crystal & space group & system & method & remark & result \\
\hline
baddeleyite-type HfO$_2$ & - & hafnium-site arsenic, total magnetization (μB): 0 for q = -3, 1 for q = -4 & DD-r²SCAN & one charge is never the lowest (negative U); the same atoms are lower as another defect; a lower electronic state was found; it has rearranged away from the named sites; one vibration describes it poorly; the host also self-traps holes; such values missed their lab check & free-to-bound emission linewidth at 0 K (hole capture in charge state -4) 0.39 eV \\
diamond cubic Si & Fd-3m & interstitial C next to interstitial H, net spin 1 μB at charge 0 and 0 μB at charge -1 & HISS & such values missed their lab check & free-to-bound emission linewidth at 0 K (hole capture in charge state -1) 0.17 eV \\
beta-Si$_3$N$_4$ & No. 176 & silicon-site iron, total magnetization (μB): 5 for q = -1, 4 for q = -2 & hybrid DFT (HSE06) & such values missed their lab check & full width at half maximum of the emission band at 0 K for electron capture at charge -1 0.56 eV; free-to-bound emission linewidth at 0 K (hole capture in charge state -2) 0.57 eV \\
4H-SiC & - & silicon-site osmium, k configuration on the Si sublattice, M(q = +2) = 2 μ_B, M(q = +1) = 1 μ_B & DD-r²SCAN & such values missed their lab check & full width at half maximum of the emission band at 0 K for electron capture at charge +2 0.35 eV \\